DFT results

| Compound | Space group | System | Functional | Remark | Result |
|---|---|---|---|---|---|
| interstitial H near the interface of amorphous SiO2 on β-Ga2O3(010) | - | 1.6 Å into the amorphous SiO2 from interface 2, bonded to 1 O at charge +1, bonded to 1 Ga at charge -1, Fermi level at the VBM of β-Ga2O3, against H2 molecules | HSE06 | one site in one model; the H stays a proton, with its electrons on the stack's own atoms; not checked against measurements | formation energy (charge 0) 0.54 eV |
| the reaction Rh(CH2CHCH2)3* → Rh(CH2CHCH2)2* + CH2CHCH2* on Rh(111) precovered with 1.9 CH2CHCH2 per nm² | - | 1.57 nm² cell | harmonic transition-state theory on RPBE//rev-vdW-DF2 | the barrier may be far too high, as the path may not begin at the reactant's lowest pose; any barrier to entering the layer is left out; DFT didn't follow the whole path; may be too fast, as any rise to the separated fragments isn't counted | log10 of the reaction probability per collision from the gas (300 °C, if the layer doesn't block it) -15.3 |
| adsorbate-free W (110) facet | - | surface W atom (bonded to 10 W, and to Si and Cl of the adsorbate; 0.1 Å above the adsorbate-free surface's top heavy atom) beside reacted SiCl2 (split into ClSi (on W) and Cl (on W)), coverage = 0.88/nm2 | r2SCAN ΔSCF on r2SCAN+rVV10 geometries | its lab check passed, but had no case like this; other products may be lower | core-level W 4f7/2 binding energy (from the Fermi level, calibrated to one measured line) 31.21 eV; core-level W 4f7/2 binding-energy shift (relative to the substrate's own line) -0.18 eV; initial-state part of the W 4f7/2 shift (relative to the substrate's own line) -0.06 eV; final-state (screening) part of the W 4f7/2 shift (relative to the substrate's own line) -0.12 eV |
| an extra Mo atom in amorphous Sc2O3 | - | charge 0, mean over cells' lowest sites | r2SCAN | this method missed its lab check; a learned potential made the glass | distance from Mo to its nearest atom 2.05 Å |
| wurtzite BeO | P63mc | Er on Be's site, with the pure elements as reservoirs | HSE06 | an unsure finite-size correction; the guest's 4f shell is frozen; not checked against measurements | formation energy with Fermi level at valence band top (charge -5) 51.19 eV |
| single As vacancy near where HfO2 meets the Ga-terminated (001) face of GaAs | - | 1.8 Å from interface 1 toward the GaAs bulk, top cation-terminated (001) GaAs/HfO2 boundary, bonds to 4 Ga | HISS | one site in one model; the defect moves or rebonds away from this site; includes a wider rearrangement of the stack; not converged with the cell's size; the same calculation in HSE06 missed its lab check | effective correlation energy U (charge -2) -1.52 eV; effective correlation energy U (charge -3) 2.31 eV |
| substitutional Rh at the Co site 0.2 Å below the Al/Co-terminated CoAl(110) surface | - | - | rev-vdW-DF2 | this method missed its lab check on pure metals | substitution energy (Rh taken from solid Rh, Co returned to ferromagnetic solid Co) -1.13 eV; segregation energy (from the like site 4.1 Å deep, negative if this site is favored) -0.36 eV |
| MoO2Br2* → MoOBr2* + O* on Mo(321) precovered with 10.8 H/nm² | - | surface cell area 1.11 nm² | optB88-vdW//rev-vdW-DF2 | the same calculation in rev-vdW-DF2 missed its lab check on clean surfaces' barriers; it may split as it lands; a ligand has nearly left the adsorbed molecule; further bonds break past the saddle | activation barrier from the adsorbed reactant 0.53 eV |
| β-Ga2O3 | C2/m | Fe on Ga's site next to interstitial H, on the Ga site with 6 O neighbours at a mean 2.00 Å, net spin 5 μB at charge +1 and 4 μB at charge 0, in a metastable form at charge +1 | HISS | the host also self-traps holes; such barriers missed their lab check, and real ones can be far lower | classical capture barrier from the configuration-coordinate curves (hole capture at charge 0) 1.34 eV; Marcus capture barrier (hole capture at charge 0) 1.18 eV |
| zinc-blende CdTe | - | substitutional In on the Cd site neighboring a vacant Te site (InCd–VTe), charge -1, atom: In with 3 Te at 3.10 to 3.16 Å and 2 Cd at 3.66 Å, part of the defect | r2SCAN ΔSCF | such values missed their lab check, which had only other elements | core-level In 3d binding-energy shift (relative to In on Cd's site at charge +1) -1.49 eV; initial-state part of the In 3d shift (relative to In on Cd's site at charge +1) -1.67 eV; final-state (screening) part of the In 3d shift (relative to In on Cd's site at charge +1) 0.18 eV |
| InP | F-43m | Si on In's site at the In core of the perfect 60° dislocation, Burgers vector 1/2⟨110⟩, line along ⟨110⟩, glide plane (111), core structure: glide set, with a 5/7 ring and a single period, one defect per 16.7 Å of line | HSE06 on r2SCAN geometries | the same calculation in r2SCAN missed its lab check in Si; includes the potential of a charged line, which depends on the cell | binding energy to the dislocation (positive if they attract, charge +1) 0.65 eV |
| isolated slab with 8 metal-atom layers built from bulk P42/nmc HfO2 in the (112) orientation | - | 1 oxygen per 36 Å² of each face exchanged for 2 fluorine apiece, indices for lattice parameters 3.6, 3.6 and 5.2 Å | one-shot HSE06 on r2SCAN+rVV10 orbitals and geometries | not checked against measurements; the bare film is only metastable; it may have no barrier to the lower form; only metastable | energy change from the bare film (per O replaced by 2 F, taking up HF and giving off H2O, negative if favorable) -3.416 eV; change in ionisation energy from the bare film (from the bulk band edge, mean of both faces) 2.86 eV |
| H2O/Ru(10-15) precovered with p-cymene at a density of 0.6 nm⁻² | - | 1.69 nm² cell, cymene: p-cymene | r2SCAN+rVV10//rev-vdW-DF2 | the same calculation in rev-vdW-DF2 missed its lab check on clean surfaces; the search may have missed a lower arrangement of the layer | adsorption energy (negative if bound) -0.93 eV |
| amorphous In-Ga oxide (In:Ga = 1:1) | - | Ga atom (bonded to 5 O at 1.84 to 2.24 Å), defect-free, quenched sample 5 | HSE06 on r2SCAN geometries | such values missed their lab check; a learned potential made the glass | quadrupole coupling C_Q of ⁷¹Ga -17.3 MHz |
| amorphous Al2O3 surface at a coverage of 7.2 F atoms per nm² | - | C atom (bonded to 3 F and C; one of 2 alike) of intact adsorbed hexafluoroacetylacetone (enol), coverage = 0.90/nm2 | HSE06 ΔSCF on r2SCAN+rVV10 geometries | not checked against measurements; one small patch, and a learned potential made the glass; the surface is metastable, as it has a lower form | core-level C 1s binding-energy shift (relative to C bonded to 3 F and C in gaseous Hhfac, a mean over 2 such atoms) 0.13 eV |
| Q³ α-cristobalite SiO2(101) surface (4.9 SiOH nm⁻²) | - | band of the O-H stretch of weakly hydrogen-bonded OH bonded to Si (one mode per cell) at the reacting site after the step Hf-O-H* + SiMe3(NMe2) → Hf-O-SiMe3* + HNMe2 (earlier: HfCl4 binds at O-H and loses Cl as HCl, then H2O replaces the grafted group's Cl with OH, releasing HCl (three times)), cell area 1.6 nm² | PBEsol | not checked against measurements; another conformer than in r2SCAN+rVV10; a dipole slope is far from the other methods'; the product may have lower forms | infrared intensity (per cell, field normal to the surface) 13 km/mol |
| bare β-Si3N4(0001) | - | etch step F2(g) → 2 F (each on 1 Si) (F2 breaking its F-F bond), 1.50 nm² cell | r2SCAN+rVV10 | the surface is metastable, as it has a lower form | highest occupied level of the slab (before the step, relative to vacuum) -6.21 eV; lowest unoccupied level of the slab (before the step, relative to vacuum) -3.33 eV; change in the cell's outward dipole (with the products adsorbed, from the surface before the step) -0.31 e Å |
| V_O near the a-ZrO2/a-Al2O3 interface | - | 0.1 Å into the amorphous Al2O3 from interface 1, total charge +2, reaction: H in the O vacancy + H on a nearby anion → the vacancy + H2 | HISS + transition-state theory with a kT/h prefactor | one path at one site in one model; the vacancy has moved by the end; may include a change elsewhere in the stack; not checked against measurements | log10 of the zero-point-corrected reverse rate per second (at 125 °C) -1.3; log10 of the zero-point-corrected reverse rate per second (at 400 °C) 4.7 |
| Ta(110) with a terrace F density of 0.8 per nm² | - | etch step *TaF3 + *F → TaF4(g) (the Ta is an adatom, and takes F from the terrace), 1.23 nm² surface cell | RPBE//r2SCAN+rVV10 | not checked against measurements; a higher saddle may lie on the way; the open-shell product is less sure | overall barrier (largest rise from any state to a later one, desorption included) 2.27 eV |
| 2×1-reconstructed Si(001) with rebonded SB steps and no spectator adsorbates | - | reaction GeH3* → GeH2* + H* (decomposition of an adsorbed fragment; the group's H moves to a surface Si atom that is two bonds from its site, and its Ge atom bonds to a surface Si atom that is bonded to its site) at two neighbouring rebonded atoms at a step's foot (Si-GeH3 and Si-H), 4.73 nm² surface cell | HSE06-D3(BJ)//r2SCAN+rVV10 | not checked against measurements; a bare dimer is flat rather than buckled in some state; a structure isn't fully relaxed; its electronic state is in doubt; the steps were kept buckled, though a level form with spins is lower in some methods | reaction energy (to the product, at the best site found) -0.93 eV |
| In-Zn-O in the amorphous phase (In:Zn at. ratio 5:1) | - | In atom (bonded to 5 O; 3.16 Å from the defect) at interstitial H (charge -1; as H on metal; nearest metals In at 1.8 Å, In at 2.1 Å, In at 2.8 Å, In at 3.1 Å and In at 3.2 Å) | r2SCAN | not checked against measurements; a learned potential made the glass; usually not the lowest form at this charge; without the cell's charged background, about 0.2 eV higher per unit of positive charge; with the core hole its sign may differ | initial-state In 1s binding-energy shift (relative to its element's mean in the defect-free film) 0.25 eV; initial-state In 1s binding-energy shift (relative to the same atom without the defect) -0.02 eV |
| O vacancy with 2 F atoms added near the interface between HfO2 and Ge(001) | - | located 0.4 Å into the amorphous HfO2 film from interface 1, the upper (001) germanium surface | r2SCAN | one site in one model; one charge is only metastable; includes a wider rearrangement of the stack; the same calculation in HSE06 missed its lab check | transition level above valence band of Ge (0/-1) 0.59 eV; transition level above valence band of Ge (0/-2) 0.52 eV; transition level above valence band of Ge (-1/-2) 0.44 eV |
| *CH3C(CH)(O)O → *CH3C(C)(O)O + *H over Ir(100) | - | - | rev-vdW-DF2 | not checked against measurements | reaction energy (each species adsorbed separately) 0.09 eV |
| Al0.25Ga0.75N with Si3N4 films on its polar faces | - | N vacancy (charge +1; 1.2 Å into the amorphous Si3N4 from the interface at the metal face (0001) of Al0.25Ga0.75N; nearest its centre are Ga at 1.8 Å, Si at 1.8 Å and Si at 1.8 Å) in a stack | PBEsol on HSE06 geometries | atoms' shifts narrowly missed their lab check; one small model of the interface | initial-state Ga 2p binding-energy shift caused by the defect (one atom 1.8 Å from the defect's centre) 0.98 eV; initial-state Si 2p binding-energy shift caused by the defect (mean over 2 atoms 1.8 Å from the defect's centre) 1.03 eV; initial-state N 1s binding-energy shift caused by the defect (one atom 2.6 Å from the defect's centre) 0.88 eV; initial-state N 1s binding-energy shift caused by the defect (one atom 2.7 Å from the defect's centre) 0.66 eV; initial-state N 1s binding-energy shift caused by the defect (one atom 2.8 Å from the defect's centre, the lower in value of 2 sorts there) 0.71 eV; initial-state N 1s binding-energy shift caused by the defect (one atom 2.8 Å from the defect's centre, the higher in value of 2 sorts there) 0.78 eV |